{"compound": "hexagonal In₃Cu₂Ti₃", "space_group": "P6̄2m", "system": "+0.8% isotropic strain within the (0001) plane", "method": "rVV10", "atomic volume [Å3/atom]": 18}